First-principles data

Task: estimate the r2SCAN+rVV10 result for Ag₇SnTe₆ [R3].
Answer: Bader volume averaged over Ag sites 20.7 Å^3, Bader volume averaged over Sn sites 22.2 Å^3 and Bader volume averaged over Te sites 33.3 Å^3

Q: What does r2SCAN give for Y₅In₆ [Immm]?
A: The DOS at E_F is 0.63 per eV per atom.

Q: What does r2SCAN give for KNa3Np2S6 [C2/m]?
A: The energy above the hull (EAH) is 72 meV/atom, the cohesive energy of the solid is 4.23 eV/atom, the crystallographic density D_x is 4.39 g cm⁻³ and the formation energy with SOC is -1.685 eV/atom.

Task: estimate the r2SCAN result for Li₃In₂ [R3̄m].
Answer: B_0 34 GPa

Q: What does r2SCAN give for Mn₂TaAl [P4/mmm]?
A: The saturation magnetization is 0.92 T and the degree of spin polarisation at the Fermi energy is 8 %.

Q: What does r2SCAN+rVV10 give for La₆AsP₃S₂ [C2/m]?
A: The L* is 59, the a* value is -3, the colour coordinate b* is -2 and the C* (CIELAB color) is 4.

Task: estimate the r2SCAN result for ScRhGe [Pnma].
Answer: rigidity modulus 66.5 GPa, elastic modulus (E) 173 GPa, Poisson's ratio ν 0.30, crystallographic density D_x 7.34 g cm⁻³, bulk modulus (K) 145 GPa and universal anisotropy index A^U 0.23

Task: estimate the r2SCAN result for Sc₂AgZn₂ [P4/mbm].
Answer: bare plasma frequency ω_pl 4.13 eV, Fermi-surface rms average of v_F 3.96 ×10⁵ m/s, ρλ 12.0 ×10⁻¹⁶ Ω m², smallest intraband plasma frequency 3.32 eV, maximum plasma energy ħω_p 5.39 eV and product of resistivity and electron mean free path along the most favourable axis 6.57 ×10⁻¹⁶ Ω m²

Task: estimate the HSE06 result for C₆H₁₀O₅ [C2].
Answer: calculated band gap 5.99 eV

Q: What does r2SCAN give for barentsite (Na₇Al(CO₃)₂(HCO₃)₂F₄)?
A: The energy separation between the two highest valence bands is 0.00 eV.

Q: What does r2SCAN+U+rVV10 shifted to the HSE06 gap give for Rb₃MnCl₆ [P2₁/c]?
A: The static index of refraction (electronic only) is 1.70, the high-frequency relative permittivity is 2.89, the refractive index n (λ = 589 nm) is 1.75, the static electronic birefringence is 0.081, the birefringence value (Δn) at λ = 589 nm is 0.110 and the lowest photon energy with direct absorption coefficient α_dir ≥ 1 μm⁻¹ is 1.86 eV.

Task: estimate the r2SCAN result for BaGdO3 [Imma].
Answer: crystallographic density D_x 6.80 g cm⁻³

Q: What does r2SCAN give for Sc₃Pd₂Al₃Si [P6̄2m]?
A: The occupation n_3d per Sc atom is 1.8, the occupied Sc 3d band centre relative to E_F is -2.35 eV, the occupation n_4d per Pd atom is 9.3, the occupied Pd 4d band centre relative to E_F is -3.93 eV, the occupation n_3p per Al atom is 2.3 and the occupied Al 3p band centre relative to E_F is -3.40 eV.

Q: What does r2SCAN give for Nb₁₂Al₃Sn [Pmmm]?
A: The DOS at E_F is 1.32 per eV per atom.

Task: estimate the r2SCAN+rVV10 result for Rb₂AsCl₅ [I4mm].
Answer: energy separation between the two highest valence bands 0.82 eV

Task: estimate the r2SCAN result for Ba₃Cu₄Si₄ [C2/m] (remark: metallic, and in good metals electrons carry most of the heat).
Answer: Pugh's ductility index (B/G) 1.76, longitudinal sound velocity 3.74 km s⁻¹, v_t 2.13 km s⁻¹, average speed of sound 2.36 km s⁻¹, Debye temperature T_D 250 K and amorphous limit of the lattice thermal conductivity 0.56 W m-1 K-1